Calculated properties

formula; system; method; remark; ground-state QTAIM charge of Hf [e]; Bader atomic charge q(Hf) in the core-hole final state, hole charge counted [e]
F-terminated amorphous HfO2 (6.7 F nm⁻²); "surface Hf atom (bonded to 4 O and 2 F, and to O of the adsorbate; 3.3 Å below the adsorbate-free surface's top heavy atom) beside intact adsorbed hexafluoroacetylacetone (enol), surface concentration Γ = 0.84 nm⁻²"; r²SCAN on r²SCAN+rVV10 geometries; "one small patch, and a learned potential made the glass; the surface is metastable, as it has a lower form; a bond of the surface opens"; 2.67; 2.82